Computed values

formula, space group, case, theory, remark, result
low-density amorphous InGaZnO₄ (mass density 5.53 g/cm³) containing an F_i defect, -, "fluoride site in the -1 state, F–cation distances 2.02 Å (Zn) and 2.31 Å (In), E_F at the CB edge, ref. ½F₂", HSE06 (relaxed in HSE06), a learned potential made the glass; not checked against measurements; one site in one model, formation energy (charge -1) -3.89 eV
gas-phase reaction BCl2(hfac) → BCl2 + hfac, -, hfac: hexafluoroacetylacetonato, CCSD(T)//PBE0-D3(BJ), not checked against measurements, bond dissociation enthalpy at 298 K 530.5 kJ/mol
single Ta adatom at a close-packed step on vicinal Mo(110), -, -, r²SCAN+rVV10, this method missed its lab check on barriers; the slab's magnetism may be an artefact, "hopping barrier on the upper terrace 0.552 eV; hopping barrier along the step's foot 0.635 eV; barrier for descending the step by a hop, from its upper edge 1.753 eV; Ehrlich-Schwoebel barrier by a hop (descent saddle less terrace saddle) 1.646 eV; barrier for descending the step by exchange, from its upper edge 0.684 eV; Ehrlich-Schwoebel barrier by exchange (descent saddle less terrace saddle) 0.577 eV"
Si₀.₅Ge₀.₅(100)-(2×1):H (one H per dimer atom), -, "etch step (*Ge)(*GeH)(*Si)SiF + HF(g) + H2O(g) → (*GeH)(*Si)SiF2 + *GeH + H2O(g) (HF breaking the Si-Ge back bond, with H2O as the proton's relay), Si site, nearest neighbors before the step: F 1.61 Å, Si 2.36 Å, Ge 2.39 Å, Ge 2.46 Å, bond broken: 2.39 Å, cell area: 1.22 nm²", rev-vdW-DF2//r²SCAN+rVV10, r2SCAN+rVV10 missed its lab check on barriers; a higher saddle may lie on the way; one random arrangement of the alloy; the saddle covers only a later part of the step, activation barrier (from the adsorbed state) 1.05 eV; transition-state energy (relative to the separated reactants) 0.21 eV
pristine (0001) facet of β-phase Si₃N₄, -, "Al atom (bonded to 3 N of the surface) of reacted AlCl3 (split into Al (on N) and 3 × Cl (on Si)), surface concentration Γ = 0.67 nm⁻²", r²SCAN on r²SCAN+rVV10 geometries, "the surface is metastable, as it has a lower form; other products may be lower", "Bader charge of Al (ground state) 2.38 e; Bader charge of Al (with the core hole, counting its charge) 2.47 e; adsorbate's gain of Bader electrons with the core hole (which overstates the charge transfer) 0.68"
free-standing (010) slab of monoclinic (P21/c) HfO₂ with 3 cation layers, -, no adsorbates, one-shot HSE06 on r²SCAN+rVV10 orbitals and geometries, this method missed its lab check; it may have no barrier to the lower form; only metastable; the k-mesh can miss a band edge, "ionisation energy (from the bulk band edge, mean of both faces) 8.91 eV"
"vacancy-compensated Sr-doped Pca2₁ ZrO₂, Sr on 3.12% of cation sites and vacancies on 1.56% of O sites", -, "(001) film, -2% epitaxial strain, one Zr₃₁SrO₆₃ SQS supercell", r²SCAN, not checked against measurements, mean static permittivity (at fixed strain) 24.2; static permittivity normal to the film (at fixed strain) 27.4; mean optical permittivity 4.98; static permittivity along the long axis a (at fixed strain) 20.7; static permittivity along b (at fixed strain) 24.4; static permittivity along the polar axis c (at fixed strain) 27.4
SiGe (F-43m) with Bi replacing 1.56% of the Si atoms (3.7×10²⁰ cm⁻³), -, "neutral dopants arranged periodically in an ordered alloy, fixed undoped r2SCAN cell, without spin-orbit interaction", TASK on r²SCAN geometries, not checked against measurements, shift of the valence band edge on doping (aligned at the host's cores) -0.013 eV; spectral weight kept by the valence band edge 99 %; share of the valence band edge on Bi 1.4 %; shift of the conduction band edge on doping (aligned at the host's cores) -0.058 eV; spectral weight kept by the conduction band edge 87 %; share of the conduction band edge on Bi 4.4 %
cubic Y2O3, Ia-3, "Ge on Y's site next to N on O's site, charge 0, C1 symmetry, local vibrational mode: the only one found about its light atoms, mainly a stretch of Ge-N", RPBE at r²SCAN's lattice, "its lab check passed, but had no case like this; the defect has a further local mode, which wasn't calculated", harmonic wavenumber 686 cm-1
gas-phase reaction Ga(iPr)Cl2 → GaHCl2 + propene, -, -, PBE0-D3(BJ), not checked against measurements, reaction enthalpy at 298 K 121.5 kJ/mol; reaction entropy at 298 K and 1 bar 160 J/(mol K)
polar orthorhombic (Pca21) ZrO₂, -, "single-domain (011) epitaxial film at -2% in-plane biaxial strain, 1 ∥ long axis, 3 ∥ polarization defined relative to the fluorite phase", LDA, not checked against measurements, piezoelectric constant e33 -2.08 C/m²; piezoelectric constant e31 -0.78 C/m²; piezoelectric constant e32 -1.61 C/m²; piezoelectric constant e15 -0.04 C/m²; piezoelectric constant e24 0.91 C/m²
pristine Ru(0001), -, "bis(ethylcyclopentadienyl)ruthenium adsorbed on a full inhibitor layer of butylamine (bound by BuNH2 → C4H10N* + ½ H2; 2.5 per nm²), 1.57 nm² supercell", rev-vdW-DF2//r²SCAN+rVV10, not checked against measurements, molecular adsorption energy (negative if bound) -0.76 eV
amorphous Al2O3 with 7.2 OH per nm², -, "reaction O-H* + HfCl4 → O-HfCl3* + HCl (first ligand exchange), 1.11 nm² cell", transition-state theory on RPBE//r²SCAN+rVV10, r2SCAN+rVV10 missed its lab check on barriers; one patch of a glass that a learned potential made; other bonds change too; the products lie above the transition state; the saddle may be that of another motion, "log10 of the rate constant of crossing the barrier in s⁻¹ (from the adsorbed state, 100 °C) 7.2; log10 of the rate constant of crossing the barrier in s⁻¹ (from the adsorbed state, 200 °C) 8.8; log10 of the rate constant of crossing the barrier in s⁻¹ (from the adsorbed state, 300 °C) 9.9; log10 of the rate constant of crossing the barrier in s⁻¹ (from the adsorbed state, 400 °C) 10.6"
Σ11 (113) twin boundary in B20 CoSi, -, -, r²SCAN, r2SCAN probably overstates its magnetism, "radius of the largest interstitial hole, to the nearest nucleus 2.07 Å"
Si(110) covered by a monolayer of hydrogen (one atom bound to each uppermost Si), -, "reaction BuSH → SBu* + H* (by S-H scission, opening one of the surface's Si-Si bonds; BuSH = butanethiol), 1.25 nm² supercell", rev-vdW-DF2//r²SCAN+rVV10, r2SCAN+rVV10 missed its lab check on barriers, activation barrier (from the adsorbed state) 1.57 eV; transition-state energy (relative to the separated reactants) 1.18 eV
Pca2₁ Hf₀.₅Zr₀.₅O₂ with 6.25% Si on the cation sites, -, "(111) film, -2% epitaxial strain, one Hf₁₅Zr₁₅Si₂O₆₄ SQS supercell", r²SCAN+rVV10, -, mean Born effective charge of Si 4.38 e; mean Born effective charge of Hf 5.22 e; mean Born effective charge of Zr 5.30 e; mean Born effective charge of O -2.60 e